| formula | space group | case | measured | functional | remark | result |
|---|---|---|---|---|---|---|
| ordered GeS0.5Se0.25Te0.25 | Pm | - | - | optB86b-vdW | - | ΔHf -0.28 eV/atom |
| AsAu3ClCs | P3m1 | on the lattice of CsAu3PCl | - | HSE06@PBE | - | calculated band gap 1.01 eV |
| TaZrSi2O8 | Amm2 | at 1.5 GPa | - | GGA-PBE | doubtful | density of states within about 0.4 eV of the Fermi energy 0.269 states/eV per atom |
| Al5N2P3 | Imm2 | - | - | MACE-MPA-0 (machine-learned potential) | - | VRH shear modulus G 48.74 GPa; modulus of elasticity (Hill average) 126.8 GPa |
| AlGa2NP2 | Imm2 | - | - | PBE+D3(BJ) | - | lowest zone-center optical phonon frequency (negative if imaginary) 84.94 1/cm |
| In6PSb5 | P-4m2 | - | - | WC | - | calculated band gap 0.00 eV |
| AsGaIn3N3 | Pm | - | - | r²SCAN | - | density of states within about 0.2 eV of the Fermi energy 0.103 states/eV per atom |
| Al5AsIn2P2Sb4 | Cm | -0.5% uniaxial strain along [100] | - | GGA-PBEsol | - | cell volume per atom 26.7 Å3/atom |
| CrMoN2 | P-3m1 | +1% biaxial strain in the (10-10) plane | - | GGA-PBE | doubtful | calculated band gap 0.00 eV |
| Al2N4ScY | Pmm2 | - | - | GGA-PBEsol | without LO-TO splitting | highest Γ-point phonon frequency 696 1/cm |
| Mn3NSn | R-3m | - | - | GGA-PBE | - | cell parameter a 5.564 Å; cell length c 7.081 Å; density 7.809 g cm⁻³; avg. NN distance rNN 2.151 Å; shortest Sn nearest-neighbour distance 2.782 Å; maximum first-shell bond length around tin 2.855 Å |
| HfSSe | P-3m1 | - | - | HSE06@PBE | - | calculated direct band gap 1.905 eV |
| MnNiSb | I-4m2 | - | MnNiSb (C1_b half-Heusler, F-43m): density = 7530 kg/m³, or 7.53 g/cm³ | GGA-PBE | not the ground state | density 7.503 g cm⁻³; avg. NN distance rNN 2.567 Å; cell parameter a 4.208 Å; cell length c 5.884 Å; mean distance d_avg of the 8 nearest atoms from the Ni site 2.567 Å |
| ordered Sn0.375Si0.125Ge0.5 | P-43m | +0.8% biaxial strain in the (001) plane | - | GFN1-xTB (tight binding) | - | cell volume per atom 26.8 Å3/atom |
| ordered Sn1.5Ge0.5C | P3m1 | - | - | GGA-PBE | - | ΔHf 0.73 eV/atom |
| FeMnNiPt | Pmmm | - | - | SevenNet-l3i5 (machine-learned potential) | - | VRH shear modulus G 55.16 GPa; modulus of elasticity (Hill average) 148.1 GPa; Voigt-Reuss-Hill Poisson ratio ν_VRH 0.343; longitudinal wave velocity of the polycrystalline aggregate 4.392 km/s; transverse sound velocity vt of the polycrystalline aggregate 2.150 km/s; Debye temperature derived from elastic moduli 308.3 K |